Computed values

| formula | space group | functional | result |
|---|---|---|---|
| RbCrMoF6 | C2/c, no. 15 | r2SCAN+U | avg. Bader charge (Rb) 0.94 e; avg. Bader charge (Cr) 1.60 e; avg. Bader charge (Mo) 2.15 e; avg. Bader charge (F) -0.78 e |
| Nd2Fe17N3 | R-3m, no. 166 | DFT-r2SCAN | avg. Bader charge (Nd) 1.62 e; avg. Bader charge (Fe) 0.08 e; avg. Bader charge (N) -1.51 e |
| CsBeAsO4 | Pna21, no. 33 | DFT-r2SCAN | avg. Bader charge (Cs) 0.89 e; avg. Bader charge (Be) 1.77 e; avg. Bader charge (As) 2.88 e; avg. Bader charge (O) -1.39 e |
| Cs3In2F9 | P-3m1 | DFT-r2SCAN | avg. Bader charge (Cs) 0.93 e; avg. Bader charge (In) 2.16 e; avg. Bader charge (F) -0.79 e |
| qtz-C8H4F6N4Zn | - | r2SCAN+rVV10 | avg. Bader charge (Zn) 1.28 e; avg. Bader charge (C) 0.96 e; avg. Bader charge (N) -1.32 e; avg. Bader charge (H) 0.09 e; avg. Bader charge (F) -0.67 e |
| Ti3V3Ir2 | R32, no. 155 | DFT-r2SCAN | avg. Bader charge (Ti) 1.17 e; avg. Bader charge (V) 0.60 e; avg. Bader charge (Ir) -2.66 e |
| Fe5O2F8 | P21, no. 4 | r2SCAN+U | avg. Bader charge (Fe) 1.76 e; avg. Bader charge (O) -1.21 e; avg. Bader charge (F) -0.80 e |
| Tl2Au2P2Se6 | C2/m, no. 12 | r2SCAN+rVV10 | avg. Bader charge (Tl) 0.62 e; avg. Bader charge (Au) -0.02 e; avg. Bader charge (P) 0.41 e; avg. Bader charge (Se) -0.34 e |
| C22H24Cd2N6O14 | P-1 | r2SCAN+rVV10 | avg. Bader charge (N) -0.99 e; avg. Bader charge (H) 0.33 e; avg. Bader charge (Cd) 1.39 e; avg. Bader charge (C) 0.58 e; avg. Bader charge (O) -1.25 e |
| Ni6Cu5As | Immm, no. 71 | DFT-r2SCAN | avg. Bader charge (Ni) -0.01 e; avg. Bader charge (Cu) 0.05 e; avg. Bader charge (As) -0.15 e |
| VNi6Al | P4/mmm, no. 123 | DFT-r2SCAN | avg. Bader charge (V) 1.17 e; avg. Bader charge (Ni) -0.53 e; avg. Bader charge (Al) 2.01 e |
| La2Pt5Si | Imm2, no. 44 | DFT-r2SCAN | avg. Bader charge (La) 1.73 e; avg. Bader charge (Pt) -1.04 e; avg. Bader charge (Si) 1.71 e |
| KCo4(PO4)3 | Pnnm | r2SCAN+U | avg. Bader charge (K) 0.89 e; avg. Bader charge (Co) 1.47 e; avg. Bader charge (P) 3.87 e; avg. Bader charge (O) -1.53 e |
| Rb2GeSb2 | Ibam | r2SCAN+rVV10 | avg. Bader charge (Rb) 0.76 e; avg. Bader charge (Ge) -0.07 e; avg. Bader charge (Sb) -0.72 e |
| Ca3Ag | Cmcm, no. 63 | DFT-r2SCAN | avg. Bader charge (Ca) 1.01 e; avg. Bader charge (Ag) -3.04 e |
| Na2AgPbF6 | R3, no. 146 | DFT-r2SCAN | avg. Bader charge (Na) 0.90 e; avg. Bader charge (Ag) 0.97 e; avg. Bader charge (Pb) 1.81 e; avg. Bader charge (F) -0.77 e |
| Zr4ReZn3 | P4/mmm, no. 123 | DFT-r2SCAN | avg. Bader charge (Zr) 1.25 e; avg. Bader charge (Re) -1.78 e; avg. Bader charge (Zn) -1.07 e |
| Sc2Mg5Al | Amm2, no. 38 | DFT-r2SCAN | avg. Bader charge (Sc) 1.05 e; avg. Bader charge (Al) -2.95 e |
| La2Mg2Sb3 | C2/m | r2SCAN+rVV10 | avg. Bader charge (La) 1.48 e; avg. Bader charge (Mg) 1.53 e; avg. Bader charge (Sb) -2.01 e |
| Rb2NbI2Cl4 | Fmmm, no. 69 | r2SCAN+rVV10 | avg. Bader charge (Rb) 0.87 e; avg. Bader charge (Nb) 2.04 e; avg. Bader charge (I) -0.55 e; avg. Bader charge (Cl) -0.67 e |
| berryite Ag2Pb3Bi7Cu3S16 | - | DFT-r2SCAN | avg. Bader charge (Ag) 0.43 e; avg. Bader charge (Pb) 1.08 e; avg. Bader charge (Bi) 1.33 e; avg. Bader charge (Cu) 0.48 e; avg. Bader charge (S) -0.93 e |
| CaYMg2 | P4/mmm | DFT-r2SCAN | avg. Bader charge (Ca) 1.21 e; avg. Bader charge (Y) 0.95 e; avg. Bader charge (Mg) -1.08 e |
| Ti5GaTe2 | I4/mcm, no. 140 | DFT-r2SCAN | avg. Bader charge (Ti) 0.95 e; avg. Bader charge (Ga) -1.46 e; avg. Bader charge (Te) -1.64 e |
| C18H22Br4Hg2S2 | P-1, no. 2 | r2SCAN+rVV10 | avg. Bader charge (Hg) 0.68 e; avg. Bader charge (C) -0.04 e; avg. Bader charge (H) 0.05 e; avg. Bader charge (S) 0.05 e; avg. Bader charge (Br) -0.48 e |
| VCo6Ga | P4/mmm | DFT-r2SCAN | avg. Bader charge (V) 1.06 e; avg. Bader charge (Co) -0.21 e; avg. Bader charge (Ga) 0.23 e |
| Ca2IrPtSn4 | Amm2, no. 38 | DFT-r2SCAN | avg. Bader charge (Ca) 1.39 e; avg. Bader charge (Ir) -1.55 e; avg. Bader charge (Pt) -1.54 e; avg. Bader charge (Sn) 0.08 e |
| Ni2GeF8 | C2/m, no. 12 | r2SCAN+U | avg. Bader charge (Ni) 1.53 e; avg. Bader charge (Ge) 2.83 e; avg. Bader charge (F) -0.74 e |
| Ba5Ca7 | Pmm2 | DFT-r2SCAN | avg. Bader charge (Ba) 0.39 e; avg. Bader charge (Ca) -0.23 e |
| VS2Br2 | P-1, no. 2 | r2SCAN+rVV10 | avg. Bader charge (V) 1.56 e; avg. Bader charge (S) -0.27 e; avg. Bader charge (Br) -0.50 e |
| La(HCO2)3 | R3m, no. 160 | DFT-r2SCAN | avg. Bader charge (La) 2.34 e; avg. Bader charge (H) 0.11 e; avg. Bader charge (C) 1.69 e; avg. Bader charge (O) -1.29 e |
| NiTiS2 | Pnma, no. 62 | DFT-r2SCAN | avg. Bader charge (Ni) 0.34 e; avg. Bader charge (Ti) 1.70 e; avg. Bader charge (S) -1.02 e |
| ScCoB | Pnma, no. 62 | DFT-r2SCAN | avg. Bader charge (Sc) 1.59 e; avg. Bader charge (Co) -0.62 e; avg. Bader charge (B) -0.97 e |